At the DFT (r2SCAN) level, a (001) film of lithium ytterbium oxide (≈7 Å thick, Yb → Fe substitution at the outermost Yb sites) (remark: 4f levels left out) shows a valence band maximum below the vacuum level of 4.77 eV.

According to DFT-PBEsol, a neutral V-on-Ir antisite in Zr2V3Ir in P63/mmc (36-atom cell) has a density of states N(E) averaged over approximately EF ± 0.4 eV of 1.136 states/eV per atom.

According to DFT-PBEsol, Sc4ZnPt7 in C2 (far pair) has a density of states N(E) averaged over approximately EF ± 0.4 eV of 0.341 states/eV per atom.

According to hybrid DFT (HSE06), Ir5Cr in Amm2 has a calculated bandgap energy of 0.00 eV.

At the hybrid DFT (HSE06) level, Si substituting for As in Cu2HfAs2 in P-3m1 (1 in 18) shows a density of states N(E) averaged over approximately EF ± 0.4 eV of 0.106 states/eV per atom.

According to SevenNet-0 (machine-learned potential), Rh-site Pd (Pd_Rh) in Pt2Rh in I4/mmm (1 in every 9 substituted) has a substitution energy E_sub of -0.07 eV.

According to DFT (r2SCAN), a neutral K vacancy (V_K) (9-fold site) in IrLiK3O4 in C2/c (supercell size: 36 atoms) has a total spin magnetic moment of the cell of 11 Bohr magnetons and a maximum spin magnetic moment on a single atom of 1.227 Bohr magnetons.

At the DFT (LDA) level, the (010) surface of HgGeSe in P21/m (7.9 Å film) shows an E_vac − E_CBM of 4.25 eV.

At the optB88-vdW level, AlGa2Ta in I4/mmm (remark: doubtful: it includes the strain energy of another functional's geometry) shows an E_f of -0.12 eV per atom.

According to DD-r2SCANH, O-site As (As_O) (next to 4 Al) in magnesium aluminate in Cmcm (1 in every 40 substituted) has a calculated HOMO-LUMO energy gap ΔEHL of 4.031 eV, a total spin magnetic moment of the cell of 1 Bohr magnetons and a maximum spin magnetic moment on a single atom of 0.415 Bohr magnetons.

According to DFT-PBEsol, Ru7Ta6 (10-11) in R-3m (d_slab = 4.4 Å) has a vacuum work function of 4.26 eV.

At the SevenNet-l3i5 (machine-learned potential) level, Nb12Ga6BC5 in P-31m shows a S-wave velocity of the polycrystalline material of 2.995 km s⁻¹ and a Debye temperature ΘD from the average sound velocity of 406.6 K.

At the r2SCAN+D3(BJ)-ATM+SOC level, Mo5Ta (10-10) in P-3m1 (d_slab = 11.6 Å) shows a vacuum work function of 3.97 eV.

According to rVV10, MnAsSe4 in C2/m has a mean interlayer spacing ⟨d⟩ of 5.809 Å.

At the DFT (r2SCAN) level, Ga3Cu2Fe in P4/mmm (remark: doubtful: a missing or small moment may come from starting with too little spin, or none) shows a density of states N(E) averaged over approximately EF ± 0.4 eV of 0.273 states/eV per atom.

At the DFT (r2SCAN) level, a neutral Ga vacancy (V_Ga) in Ga2Zn4Ba3 in C2/m (supercell size: 27 atoms) shows a density of states N(E) averaged over approximately EF ± 0.4 eV of 0.788 states/eV per atom.

At the DFT (r2SCAN) level, a neutral O interstitial in SrZn3Ga in I4mm (25-atom cell, from the pure elements) shows an energy of formation of -3.12 eV.

According to r2SCAN+D3(BJ), C substituting for In in β-InSe in P63/mmc (1 in 16) has a unit-cell parameter a of 3.993 Å, a lattice parameter c of 16.78 Å, a ⟨d⟩ from the doped site to its 4 NNs of 2.146 Å and a volumetric strain based on volume per atom of -2.844 %.

At the DFT-PBEsol level, a neutral Se vacancy (V_Se) in CuTa4Te4Se4 in F-43m (supercell size: 52 atoms) shows a density of states N(E) averaged over approximately EF ± 0.4 eV of 0.612 states/eV per atom.

At the rVV10 level, SnAuAg (110) in F-43m (d_slab = 6.8 Å) shows a vacuum work function of 4.62 eV.

According to rMS-RPBEl, Ir3Cr in Pm-3m has a total magnetic moment per atom of 0.34 μB/atom.

According to MACE-MPA-0+D3(BJ) (machine-learned potential), the (11-20) surface of InAl3As2Sb2 in R3m (6.4 Å film) has a surface energy σ of 0.69 J/m².

At the DFT-PBEsol level, Pd substituting for Rh (site 1 of 2) in Rh3Ni2CuAl6 in C2/m (1 in 9) shows a substitution energy E_sub of 0.37 eV.

At the HISS level, a neutral Si vacancy (V_Si) (next to 2 Ge, 2 Mo, 2 Si and 2 Ta) in Mo3TaGe4Si4 in Pm (supercell size: 24 atoms) shows a density of states N(E) averaged over approximately EF ± 0.4 eV of 0.261 states/eV per atom.